* YSI (Pmmn): r²SCAN+rVV10 electron effective mass m$_e$* along the a direction 0.99 m_0, electron effective mass along the b axis 1.1 m_0, electron effective mass along [001] 2.7 m_0
* palladium(IV) fluoride (PdF$_4$) (Fdd2, orthorhombic): r²SCAN shear modulus 21.3 GPa, Young's modulus E 54.1 GPa, negative ratio of transverse to axial strain 0.27, crystal density 4.84 g/cm³, bulk modulus −V(∂P/∂V) 33.0 GPa, A^U 1.6
* BiMnVO$_5$ (P-1, triclinic): r²SCAN+U Mn-projected spin moment magnitude from a calculation with spin-orbit coupling 4.01 Bohr magnetons
* sodium aluminum dioxide (NaAlO$_2$) (Pna2$_1$, orthorhombic): r²SCAN elastic stiffness constant C$_{11}$ 143 GPa, elastic stiffness constant C$_{12}$ 84.4 GPa, elastic stiffness constant C$_{13}$ 32.6 GPa, elastic stiffness constant C$_{22}$ 151 GPa, elastic stiffness constant C$_{23}$ 66.7 GPa, elastic stiffness constant C$_{33}$ 145 GPa